compound, symmetry, case, theory, wavenumber of the lowest-lying optical phonon at the Brillouin zone centre (negative if imaginary) [cm-1]
ordered Ge0.5Si2.5N4, Pm, "+3% uniaxial strain along [010], other dimensions held", DFT-PBE, 151.2
ZrSnS4 (zirconium tin sulfide), P2/m, at 0.5 GPa, DFT (LDA), 45.15